Computed values

Ba4CuAuAs2 (space group P4/mmm, #123); PET-OMat-S (machine-learned potential); average volume per atom: 32.3 A^3/atom